cubic Tl₂SCl₆ (Fm-3m) | LAK | calculated E_gap: 2.26 eV